Compound & Case & Method & Remark & Energy of the transition state relative to the gas-phase reactant [eV] \\
\hline
SiH$_{2}$I$_{2}$* → SiH$_{2}$I* + I* on the Si-terminated NbSi$_{2}$(10$\bar{1}$2) surface with 7.8 CH$_{3}$O/nm² preadsorbed & 1.53 nm² cell & r²SCAN+rVV10//rev-vdW-DF2 & the same calculation in rev-vdW-DF2 missed its lab check on clean surfaces' barriers; the saddle has no imaginary mode on a rigid slab; the surface itself rearranges; the layer rearranges into a higher form than its reference, and a lower one may exist; any barrier to entering the layer is left out & 2.43 \\